DFT results

With HSE06, we obtain for Mo1 Te6 Ti1 V1 (Cm) a theoretical band gap E<sub>g</sub> of 0.00 eV.
With PET-OMat-S (machine-learned potential), we obtain for Li1 S2 Y1 (I-42d) a Voigt–Reuss–Hill shear modulus of 7.12 GPa, an E<sub>VRH</sub> of 19.88 GPa, a single-crystal elastic constant C11 of 33.16 GPa, a single-crystal elastic constant C12 of 30.28 GPa, a single-crystal elastic constant C13 of 28.82 GPa and a single-crystal elastic constant C33 of 49.57 GPa.
With HISS, we obtain for LaScNi2Sn2 (P-3m1) (at 2 GPa) an electronic density of states near the Fermi level (within about 0.2 eV) of 0.288 states/eV per atom.
With PBEsol, we obtain for Cs1 Rb1 S1 (P6<sub>3</sub>/mmc) a V/N of 33.9 Å³ per atom.